Calculated properties

Calculations on a NaSO₂Br(010) slab (P2₁/m, No. 11) (thickness t = 8.2 Å) with r2SCAN yield a VBM depth below vacuum of 7.08 eV.
Calculations on an Ag₂SiSe₃(010) slab (P2₁/c, No. 14) (thickness t = 3.4 Å) with r2SCAN yield a VBM depth below vacuum of 5.61 eV.
With r2SCAN, we obtain for a NaCdSbS₃(110) slab (C2/c, No. 15) (thickness t = 8.5 Å) a VBM depth below vacuum of 4.99 eV.
With r2SCAN, we obtain for a MgF₂(010) slab (Pbcn, No. 60) (thickness t = 8.3 Å) a VBM depth below vacuum of 9.04 eV.
Calculations on a sheet of MoSTe with r2SCAN+rVV10 yield a VBM depth below vacuum of 5.36 eV.
Calculations on a MgCdZnSe₃(112̄0) slab (P3m1, No. 156) (thickness t = 4.2 Å) with HISS yield a VBM depth below vacuum of 6.90 eV.
Calculations on a Ca₃InN₃(0001) slab (P6₃/m, No. 176) (thickness t = 10.0 Å) with HSE06 yield a VBM depth below vacuum of 4.49 eV.
With mBEEF, we obtain for a Th₂N₂Se(112̄0) slab (P3̄m1, No. 164) (thickness t = 6.0 Å) a VBM depth below vacuum of 4.22 eV.
With BLYP, we obtain for the (010) surface of Sn4OF6 (P212121) (10.7 Å film) a VBM depth below vacuum of 5.51 eV.
Calculations on a HgZn₄S₃Se₂(100) slab (Imm2, No. 44) (thickness t = 7.9 Å) with r2SCAN yield a VBM depth below vacuum of 5.89 eV.
With rVV10, we obtain for a free-standing 2D crystal of HfMoSn₃Se₁₀ (Cm, No. 8) (layer number N = 1) (remark: doubtful) a VBM depth below vacuum of 5.56 eV.
Calculations on an In₄GaAs₅(100) slab (I4̄, No. 82) (thickness t = 14.2 Å) with HISS yield a VBM depth below vacuum of 5.10 eV.
With r2SCAN, we obtain for the (010) surface of RhNbO4 (P2/c) (17.1 Å film) a VBM depth below vacuum of 6.75 eV.
Calculations on a Cs₂AgNbS₄(010) slab (Fddd, No. 70) (thickness t = 10.6 Å) with HSE06 yield a VBM depth below vacuum of 5.27 eV.
With r2SCAN, we obtain for the (010) surface of Mg2CdZnO4 (Cm) (5.0 Å film) a VBM depth below vacuum of 5.74 eV.
Calculations on a free-standing 2D crystal of In₃Ga₃SSe₅ (Cm, No. 8) (2L) with r2SCAN+rVV10 (remark: doubtful) yield a VBM depth below vacuum of 5.83 eV.